Within rVV10, monoclinic C4H3Cl2NS (P21/c) is found to have an orientationally averaged effective hole mass (harmonic average) of 2.814 m_0. Within DFT (PBEsol), tetragonal Tl2Ag2SeS (I-4m2) (remark: doubtful: the gap is so narrow that the bands may be inverted) is found to have an orientationally averaged effective hole mass (harmonic average) of 0.597 m_0. Within MGGAC, PbHg2ZnTe4 (P-4m2) (remark: doubtful) is found to have an orientationally averaged effective hole mass (harmonic average) of 0.728 m_0. A-type yttrium(III) oxide (P-3m1) (-2.4% uniaxial deformation along [1-100]) was studied in TM, where its orientationally averaged effective hole mass (harmonic average) equals 0.906 m_0.